Crystal	Symmetry	Method	Remark	HSE06 Fermi surface complexity factor for electrons	Smallest principal electron effective mass (HSE06) [mₑ]	HSE06 electron effective mass along the heaviest direction [mₑ]	Minimum same-k energy spacing from the lowest conduction band to the next near the conduction band minimum in HSE06 [eV]	Assured Fermi surface complexity factor for electrons from HSE06	Assured m*_DOS,e (HSE06) [mₑ]
MgAs2Br2	R-3m	HSE06 hybrid DFT	-	16.0	0.25	2.75	1.34	1.6	0.28
InSiPS	P6_3mc	HSE06 hybrid DFT	-	21.3	0.28	1.93	0.00	21.3	3.02
GaAlSi2As2	P6_3mc	HSE06 hybrid DFT	-	14.3	0.28	0.93	0.00	14.3	2.15
ZnSnN2	Pmc21	HSE06 hybrid DFT	-	0.9	0.12	0.13	2.53	0.9	0.12
In5As3Se3	Pmm2	HSE06 hybrid DFT	-	0.9	0.09	0.11	1.49	0.9	0.09
Si6As8Se3	P31m	HSE06 hybrid DFT	-	17.8	0.26	2.02	0.01	10.9	1.88
LuCuZnTe3	R3m	HSE06 hybrid DFT	-	6	0.33	1.93	1.4	6	1.49
Bi2O3	Fd-3m	HSE06 hybrid DFT	-	1.9	0.61	0.61	0.00	1.9	0.93
Cd2Sn2Sb3As	C2	HSE06 hybrid DFT	-	0.7	0.02	0.03	1.13	0.7	0.02
ScSe2	C2/m	HSE06 hybrid DFT	-	2.4	0.27	1.05	0.69	2.4	0.83
Li2CaSnS4	I-42m	HSE06 hybrid DFT	-	0.9	0.47	0.61	1.31	0.9	0.50
Zn2GaPN4	I-42m	HSE06 hybrid DFT	-	1	0.29	0.38	1.26	1	0.31
Ag2MgTe2	P4_2/nmc	HSE06 hybrid DFT	-	0.9	0.13	0.15	1.52	0.9	0.13
Tl2CaS2	R-3m	HSE06 hybrid DFT	-	3.8	0.92	1.22	0.63	3.8	2.44
ScAl5C4O	R3m	HSE06 hybrid DFT	-	4	0.32	1.07	0.59	4	1.04
CsSmHgTe3	Cmcm	HSE06 hybrid DFT	without spin-orbit coupling	1	0.21	0.53	0.45	1	0.31
LiBeP	P6_3mc	HSE06 hybrid DFT	-	11.0	0.30	3.09	0.00	8.4	1.96